C2/m AlNbO4(001) on R-3m CuInO2(11-20) | r2SCAN+rVV10 | work of separation 0.75 J/m2 | d$_{min}$ (film–substrate) 1.88 Å | interface dipole potential step ΔV -0.04 eV
film of MgF$_2$(101) on MnO$_2$(100) | r2SCAN+rVV10 | work of separation 2.08 J/m2 | d$_{min}$ (film–substrate) 2.00 Å | interface dipole potential step ΔV -1.01 eV
film of SrSn(010) on Ba$_3$As$_2$O$_8$(0001) | r2SCAN+rVV10 (remark: this method failed a lab check: work of separation) | work of separation 0.66 J/m2
film of Mg$_2$Sn(110) on LaNbO$_4$(110) | r2SCAN+rVV10 | work of separation 0.80 J/m2 | d$_{min}$ (film–substrate) 2.00 Å | interface dipole potential step ΔV 2.16 eV
film of ZrTe$_2$(0001) on LiZnP(110) | r2SCAN+rVV10 (remark: this method failed a lab check: work of separation) | work of separation 0.33 J/m2
film of Ir$_3$Ge$_7$(110) on CuAl$_2$(211) | r2SCAN+rVV10 | work of separation 2.78 J/m2 | d$_{min}$ (film–substrate) 2.41 Å | CPD 0.56 eV
Fd-3m LaRu2(111) on Pa-3 PdSb2(111) | r2SCAN+rVV10 | work of separation 2.74 J/m2 | d$_{min}$ (film–substrate) 2.57 Å | CPD -1.87 eV
Re(0001) bonded to corundum-type Al$_2$O$_3$(0001) | r2SCAN+rVV10 (remark: this method failed a lab check: a work of adhesion's change between two substrates) | work of separation 1.16 J/m2 | work of adhesion (capped at twice the metal surface energy) 1.16 J/m2 | wetting angle 130 °